compound & space group & case & theory & remark & result \\
\hline
AgAu$_4$ & C2/m, no. 12 & +1.5% [010] uniaxial strain & PET-OMAD-S (machine-learned potential) & - & E$_{strain}$ 0.894 meV/atom; applied uniaxial stress (σ > 0 for tension) 1.046 GPa \\
Al$_5$As$_2$Sb$_3$ & I$\bar{4}$m2, no. 119 & under biaxial strain of +0.5% in the (001) plane & GGA-PBEsol & - & E$_{strain}$ 0.345 meV/atom; mean in-plane stress σ$_∥$ (positive = tensile) 0.436 GPa \\
Pb2ZrSnO6 & Pmm2 & +3.6% biaxial strain in the (010) plane & PET-OMAD-S (machine-learned potential) & - & E$_{strain}$ 23.99 meV/atom; mean in-plane stress σ$_∥$ (positive = tensile) 6.811 GPa \\
C$_3$PbSi$_2$ & Imm2, no. 44 & +2.4% [010] uniaxial strain & GGA-PBE & - & E$_{strain}$ 7.236 meV/atom; applied uniaxial stress (σ > 0 for tension) 7.579 GPa \\
SiGe7 & P3m1 & -4.5% uniaxial strain along [0001] & r²SCAN & doubtful & E$_{strain}$ 24.84 meV/atom \\
Ge$_2$N$_4$Si & I$\bar{4}$2d, no. 122 & under biaxial strain of -1% in the (001) plane & GGA-PBEsol & - & E$_{strain}$ 1.965 meV/atom; mean in-plane stress σ$_∥$ (positive = tensile) -2.782 GPa \\
rock-salt lithium fluoride & - & under biaxial strain of +0.5% in the (001) plane & PET-OMAD-S (machine-learned potential) & - & E$_{strain}$ 0.185 meV/atom; mean in-plane stress σ$_∥$ (positive = tensile) 0.726 GPa \\
BST 50/50 (BaSrTi$_2$O$_6$) & Fm$\bar{3}$m, no. 225 & +1.5% biaxial strain parallel to (001), zero out-of-plane strain & MACE-MPA-0 (machine-learned potential) & - & E$_{strain}$ 6.953 meV/atom; mean in-plane stress σ$_∥$ (positive = tensile) 5.611 GPa \\
In$_2$N$_4$ScY & Cm, no. 8 & under biaxial strain of +1% in the (100) plane & GGA-PBE & - & E$_{strain}$ 2.732 meV/atom; mean in-plane stress σ$_∥$ (positive = tensile) 3.464 GPa \\
CsRbTeI6 & F-43m & +1.5% uniaxial strain along [001] & PET-OMat-S (machine-learned potential) & - & E$_{strain}$ 0.315 meV/atom; applied uniaxial stress (σ > 0 for tension) 0.143 GPa \\
In3GaSe4 & P3m1 & +2% biaxial strain in the (0001) plane & PET-OMAD-S+D3(BJ) (machine-learned potential) & - & E$_{strain}$ 5.458 meV/atom; mean in-plane stress σ$_∥$ (positive = tensile) 1.600 GPa \\
Pb8Se7Te & C2/m & -2% biaxial strain in the (100) plane & GGA-PBEsol & - & E$_{strain}$ 4.987 meV/atom; mean in-plane stress σ$_∥$ (positive = tensile) -1.395 GPa \\
SiGe & Cm & -3% biaxial strain in the (010) plane & GGA-PBEsol & doubtful & E$_{strain}$ 22.68 meV/atom \\
MoW & Cmme, no. 67 & under biaxial strain of -1.6% in the (001) plane & LDA & doubtful & E$_{strain}$ 13.26 meV/atom \\
Co$_2$Zr & Fd$\bar{3}$m, no. 227 & +1.5% biaxial strain parallel to (001), zero out-of-plane strain & EAM (force field) & - & E$_{strain}$ 6.654 meV/atom; mean in-plane stress σ$_∥$ (positive = tensile) 4.934 GPa \\
copper antimony disulphide (CuSbS$_2$) & Pnma, no. 62 & +1% [001] uniaxial strain & GGA-PBEsol & - & E$_{strain}$ 0.392 meV/atom; applied uniaxial stress (σ > 0 for tension) 0.695 GPa \\
trigonal Se & P3221 & +0.8% biaxial strain in the (0001) plane & PBEsol+D3 & - & E$_{strain}$ 0.524 meV/atom; mean in-plane stress σ$_∥$ (positive = tensile) 0.411 GPa \\
HfSSe$_5$Sn$_2$ & - & two-dimensional structure, +1.5% equibiaxial in-plane strain & r²SCAN & - & E$_{strain}$ 4.773 meV/atom; mean normal membrane stress (tension positive) 1.208 N/m \\
Mg$_2$O$_3$Zn & P$\bar{3}$m1, no. 164 & +2% [0001] uniaxial strain & GGA-PBE & - & E$_{strain}$ 3.286 meV/atom; applied uniaxial stress (σ > 0 for tension) 5.657 GPa \\
paraelectric LN & - & under biaxial strain of -1.5% in the (0001) plane & PET-OMAD-S (machine-learned potential) & - & E$_{strain}$ 4.018 meV/atom; mean in-plane stress σ$_∥$ (positive = tensile) -4.152 GPa \\
Ge$_2$O$_8$SiSn & Imm2, no. 44 & under biaxial strain of -1.5% in the (100) plane & rigid-ion Morse (force field) & - & E$_{strain}$ 6.728 meV/atom; mean in-plane stress σ$_∥$ (positive = tensile) -7.668 GPa \\
Al$_3$Co$_2$CuRu$_2$ & P2/m, no. 10 & +3% biaxial strain parallel to (001), zero out-of-plane strain & SevenNet-0 (machine-learned potential) & - & E$_{strain}$ 25.22 meV/atom; mean in-plane stress σ$_∥$ (positive = tensile) 10.01 GPa \\
AlBP$_2$ & P$\bar{4}$m2, no. 115 & [110], [001] shear strain component = +3% & GGA-PBEsol & - & E$_{strain}$ 3.837 meV/atom; stress in shear 2.608 GPa \\
SbScSe$_2$Te & - & two-dimensional structure, +0.5% equibiaxial in-plane strain & MACE-MPA-0 (machine-learned potential) & - & E$_{strain}$ 0.383 meV/atom; mean normal membrane stress (tension positive) 0.424 N/m \\